Task: estimate the r2SCAN+rVV10 result for a surface Hf atom (bonded to 6 O, and to O of the adsorbate; 1.6 Å below the adsorbate-free surface's top heavy atom; one of 2 alike) beside intact adsorbed SO2 on (-111)-oriented monoclinic HfO2 after surface hydroxylation (2.3 × 10¹⁴ terminal and 2.3 × 10¹⁴ bridging OH groups/cm²) (adsorbate coverage of 0.76 per nm²).
Answer: minimum Hf–O bond length 2.02 Å, maximum bond distance r_max(Hf–O) 2.51 Å and bond length between surface Hf and adsorbate O 2.25 Å